Nd0.8Ti0.2O1.6/Si by DFT (r2SCAN) (remark: a learned potential made the glass; this method failed its lab check) => insulator density 6.282 g/cm^3, insulator's high-frequency relative permittivity ε_∞ 4.264
Pm-3m HfRu(110) on F-43m CdTe(110) by r²SCAN+rVV10 with HSE06 band edges (remark: this method failed a lab check: a barrier's change between two metals on one substrate) => barrier height Φ_Bn -0.29 eV, barrier height Φ_Bp 1.58 eV